At the r²SCAN+rVV10 shifted to the HSE06 gap level, KBr₂F₈ [C2/m] shows a refractive index at 589 nm (at 7° from c) of 2.85, a refractive index at 589 nm (along b) of 1.86 and a refractive index at 589 nm (nearly perpendicular to the bc plane) of 2.60.
According to r²SCAN shifted to the HSE06 gap, Ba2Ag2CuZnF14 [C2/c] has a refractive index at 589 nm (at 9° from b) of 1.87, a refractive index at 589 nm (at 32° from a) of 2.00 and a refractive index at 589 nm (at 33° from c) of 2.13.
According to r²SCAN+U shifted to the HSE06 gap, ZnV₃O₈ [Cm] has a refractive index at 589 nm (along b) of 1.79, a refractive index at 589 nm (at 4° from c) of 2.03 and a refractive index at 589 nm (nearly perpendicular to the bc plane) of 3.16.
At the r²SCAN+rVV10 shifted to the HSE06 gap level, C₅H₈O₃S [P1̄] shows a refractive index at 589 nm (at 18° from a) of 1.59, a refractive index at 589 nm (at 38° from b) of 1.63 and a refractive index at 589 nm (at 55° from b) of 1.70.
At the r²SCAN shifted to the HSE06 gap level, SrCuCrS₃ [P2₁/m] shows a refractive index at 589 nm (at 23° from a) of 2.86, a refractive index at 589 nm (along b) of 3.07 and a refractive index at 589 nm (at 40° from c) of 3.31.
According to r²SCAN shifted to the HSE06 gap, CsAu(IO₃)₄ [C2] has a refractive index at 589 nm (along b) of 1.94, a refractive index at 589 nm (at 7° from a) of 2.08 and a refractive index at 589 nm (nearly perpendicular to the ab plane) of 2.17.
According to r²SCAN shifted to the HSE06 gap, Zr₆O₁₁ [Pmm2] has a refractive index at 589 nm (along a) of 3.24, a refractive index at 589 nm (along b) of 2.63 and a refractive index at 589 nm (along c) of 2.60.
At the r²SCAN shifted to the HSE06 gap level, RbAsClF₃ [P1̄] shows a refractive index at 589 nm (at 49° from a) of 1.56, a refractive index at 589 nm (at 41° from a) of 1.70 and a refractive index at 589 nm (at 28° from b) of 1.71.